First-principles data

r²SCAN gives IrTaO$_{4}$ (#13) an average distance from the Ir site to its 6 nearest neighbors of 2.049 Å.